Computed values

BaSrAgGe in R3m / DFT-PBEsol / electronic DOS in a window of about ±0.2 eV centered on the Fermi energy: 0.883 states/eV per atom / mean carrier speed at the Fermi energy: 2.301 10⁵ m/s / Hill-averaged shear modulus G_H: 7.81 GPa / isotropic Young's modulus in the Voigt–Reuss–Hill (VRH) scheme: 20.43 GPa / C11: 50.41 GPa / C12: 11.40 GPa
Rb2SrCd2S4 in C2/m / rev-vdW-DF2 / average electron effective mass: 0.26 mₑ
CrW2Si2C5 in P3m1, #156 / DFT-r2SCAN / enthalpy of formation: 0.25 eV atom⁻¹
ZnHgMg4Te6 in P3m1, #156 / DFT-PBEsol (remark: doubtful: two programs disagree under PBEsol) / mean atomic volume: 32.7 Å³/atom
HgZr5 in P4/mmm, #123 / r²SCAN+SOC / computed E_g: 0.00 eV
Hg6CdTe7 in R3m, #160, on the lattice of MgHg6Te7 / HISS / computed minimum vertical band gap: 0.417 eV
BiYRb2Te4 in P2/m, #10 / B3PW91 / computed E_g: 2.57 eV
Al2PtIrMg4 in P-6m2, #187 / r²SCAN+SOC / mean atomic volume: 17.5 Å³/atom
CuMoHf2 in Fm-3m, #225 / DFT-PBEsol / computed E_g: 0.00 eV
CuVSe2 in P6_3mc, #186 / HISS (remark: doubtful: the run may have ended in a false, metastable or unconverged electronic or spin state) / average electron effective mass: 0.37 mₑ
Re2CoZn in P4mm / PBEsol+SOC / computed E_g: 0.00 eV
Ru2SrGeAs in I4mm, #107, +1% biaxial strain in the (001) plane / PET-OMat-S (machine-learned potential) / lowest zone-center optical phonon frequency (negative if imaginary): 104.3 cm⁻¹
Y2Se3 (yttrium sesquiselenide) in C2/c, #15 / DFT-HSE06 / computed E_g: 2.13 eV
Y3MgC in Pm-3m, #221 / LAK / enthalpy of formation: -0.31 eV atom⁻¹
Au4MnZr in C2/m, #12 / DFT-PBEsol / lowest zone-center optical phonon frequency (negative if imaginary): 67.31 cm⁻¹
LaTi2Ga2 in I4/mmm / LAK (remark: doubtful: it includes the strain energy of another functional's geometry) / enthalpy of formation: -0.46 eV atom⁻¹
In3P2N in Imm2, #44 / optB88-vdW / enthalpy of formation: -0.13 eV atom⁻¹
AgNi2Ta in P4/mmm, #123, on the lattice of VNi2Ag / DFT-PBEsol / lowest zone-center optical phonon frequency (negative if imaginary): 113.2 cm⁻¹
HfNiCuAl in F-43m / DFT-r2SCAN / mass per unit volume: 9.603 g/cm3 / mean nearest-neighbour (NN) spacing: 2.640 Å / unit-cell edge length a: 6.097 Å / average of the 8 shortest interatomic distances from the Hf site: 2.640 Å
GaKF3 in P-1, #2 / DFT-PBEsol / bulk modulus K: 16 GPa
GaRuMg in Pmmm, #47 / SG4 / enthalpy of formation: -0.16 eV atom⁻¹
Al2In in C2/m, #12 / SevenNet-l3i5 (machine-learned potential) (remark: without LO-TO splitting) / highest phonon wavenumber at q = 0 (without LO–TO splitting): 209 cm⁻¹
Ba3Lu2Se6 in I4/mmm / DFT-r2SCAN / average electron effective mass: 0.84 mₑ
InCsBr3 in Imm2, #44 / DFT-PBEsol (remark: doubtful) / m_h* (harmonic average over directions): 1.561 mₑ